Calculated properties

When Hf2ZrMoO8 (space group Amm2) is calculated with HSE06@PBE, the maximum spin magnetic moment on a single atom is 1.659 μ_B.

When Na4Li2Co3O6 (space group C2/c) is calculated with PBE+U, the maximum spin magnetic moment on a single atom is 2.610 μ_B.

We ran DFT (r2SCAN) on KFeSn3O8 (space group Cm) and found that its maximum spin magnetic moment on a single atom is 4.140 μ_B.

We ran rev-vdW-DF2 on FeS (space group Cmme) (with the lattice vectors of FeSe) and found that its maximum spin magnetic moment on a single atom is 0.377 μ_B. In the lab, unstrained FeS (hexagonal) shows an ordered moment of 4 μB (for Fe, neutron diffraction).

When MnRuGe2Si2 (space group Cmce) is calculated with DFT (PBE), the maximum spin magnetic moment on a single atom is 1.570 μ_B.

When Li8VO6 (space group R-3) is calculated with DFT (PBEsol), the maximum spin magnetic moment on a single atom is 0.799 μ_B.

When Li3FeAs2O8 (space group C2/c) is calculated with PBE+U, the maximum spin magnetic moment on a single atom is 4.320 μ_B.

We ran DFT (r2SCAN) on Ag2FeO2F (space group C2/m) and found that its maximum spin magnetic moment on a single atom is 4.060 μ_B.

We ran HSEsol on CuGaO2 (space group P3m1) and found that its maximum spin magnetic moment on a single atom is 0.093 μ_B.

We ran PBE+U on KV2F7 (space group Cmmm) and found that its maximum spin magnetic moment on a single atom is 1.910 μ_B.

When RbCuMnS2 (space group I-4m2) (-1.5% biaxial strain parallel to (001)) is calculated with DFT (PBE), the maximum spin magnetic moment on a single atom is 4.102 μ_B, the total energy per atom referenced to zero strain is 2.855 meV atom⁻¹ and the average in-plane normal stress (+ tensile, − compressive) is -1.317 GPa.

We ran DFT (r2SCAN) on Cr3Ag2Se6O18 (space group P-1) and found that its maximum spin magnetic moment on a single atom is 2.870 μ_B.

We ran DFT (PBE) on HgMnS2 (space group P3m1) (with the lattice vectors of HgZnS2) and found that its maximum spin magnetic moment on a single atom is 4.278 μ_B.

We ran DFT (LDA) on MnO (space group I-4m2) and found that its maximum spin magnetic moment on a single atom is 3.307 μ_B. Measurements on MnO (Fm-3m) find an ordered moment of 4.79 μB (for Mn).

When MgNi2V2O8 (space group P21/c) is calculated with PBE+U, the maximum spin magnetic moment on a single atom is 1.780 μ_B.

When Cr2Co5Ge5 (space group Cmcm) is calculated with DFT (PBE), the maximum spin magnetic moment on a single atom is 0.590 μ_B.